crystal  symmetry  system  method  remark  result  lab value
hexagonal SrZnOTe  P6_3mc  -  LDA  -  computed smallest valence-to-conduction band gap at the same k-point 1.699 eV  -
trigonal GaAl2P3  P3m1  -  PBEsol  -  computed smallest valence-to-conduction band gap at the same k-point 2.025 eV  -
CuAgP2N4  I-4  -  PBE0  -  computed smallest valence-to-conduction band gap at the same k-point 4.763 eV  -
triclinic C28H14Cl2N4  P-1  +0.75% biaxial strain in the (001) plane  HSE06+D3(BJ)  doubtful: the k-mesh, or the interpolation on it, may be too coarse  computed smallest valence-to-conduction band gap at the same k-point 0.251 eV  -
monoclinic ordered GaP0.5As0.5  Cm  +3% biaxial strain in the (010) plane, other dimensions held  BLYP  -  computed smallest valence-to-conduction band gap at the same k-point 0.371 eV  GaP0.5As0.5 (alloy, F-43m): smallest direct gap 2.04 eV (polycrystal, 1e+17 carriers per cm³, 300 K, electroreflectance)
hexagonal LiBa2CuP2  P-6m2  -  r2SCAN  -  computed smallest valence-to-conduction band gap at the same k-point 0.860 eV  -
rhombohedral Ba2BiBr  R-3m  -  rSCAN  -  computed smallest valence-to-conduction band gap at the same k-point 1.158 eV  -
LiSc2NbO6  P21/c  -  r2SCAN  -  computed smallest valence-to-conduction band gap at the same k-point 3.966 eV  -
orthorhombic MgCu2SiS4  Pmn2_1  +1% biaxial strain in the (001) plane, other dimensions held  r2SCAN  -  computed smallest valence-to-conduction band gap at the same k-point 2.147 eV  unstrained MgCu2SiS4 (orthorhombic, Pmn21): band gap 3.2 eV
rhombohedral CaSbSe3  R-3  -  PBE0-1/3  -  computed smallest valence-to-conduction band gap at the same k-point 3.486 eV  -
triclinic C4H8N3O4P  P1  at 1.5 GPa  MN12-SX  -  computed smallest valence-to-conduction band gap at the same k-point 4.619 eV  -
orthorhombic ordered Cd0.25Mg0.75O  Pmm2  -  HSE06  -  computed smallest valence-to-conduction band gap at the same k-point 3.310 eV; median energy of optical excitations 10.36 eV  -
Ag4SnSiS6  Cm  -  PBEsol  doubtful: the gap is so narrow that the bands may be crossed or inverted  computed smallest valence-to-conduction band gap at the same k-point 0.198 eV  -
rhombohedral ordered In0.6Ga0.4P0.4As0.6  R3m  -  HSE06  -  computed smallest valence-to-conduction band gap at the same k-point 0.658 eV  -
Zr2SSe3  Pm  -  HSE06  -  computed smallest valence-to-conduction band gap at the same k-point 1.352 eV  -
Ca2GaNbO6  I4/m  -  DD-r2SCANH  -  computed smallest valence-to-conduction band gap at the same k-point 6.059 eV  -